DFT results

Formula & Space group & System & Functional & Calculated minimum direct band gap [eV] \\
\hline
Al8P7As & P3m1 & on the lattice of Ga8P7As & HSE06 & 2.918 \\
monoclinic MgZn$_{3}$Se$_{2}$Te$_{2}$ & Pm & - & AM05 & 1.039 \\
macedonite (PbTiO$_{3}$) & - & (110)-plane biaxial strain: +2%, cell clamped out of plane & GW (G0W0@HSE06) & 4.362 \\
AlNbO4 & Cmmm & - & DD-PBE0 & 3.304 \\